First-principles data

RPBE on rescaled r²SCAN geometries gives C bound to the N vacancy in NbN [P-6m2, #187] (C coordinated by 6 Nb and 2 N) (remark: not checked against measurements) a binding energy of interstitial carbon to the vacancy excluding ZPE (positive for attraction) of 7.42 eV and a zero-point-corrected vacancy binding energy E_bind of interstitial C (ZPE from r2SCAN, positive when binding is favorable) of 7.45 eV.